Ru(CH3NC(CH3)NCH2) on the Ru(0001) surface was studied in rev-vdW-DF2, where its d(C–C) in the adsorbate equals 1.51 Å and its Ru-N bond length of the adsorbed species equals 2.02 Å.

Ta(C2H5)I4 adsorbate on Al3Ta(110), Al-terminated was studied in rev-vdW-DF2, where its d(C–C) in the adsorbate equals 1.54 Å and its longest Ta-I bond length in the adsorbate equals 3.22 Å.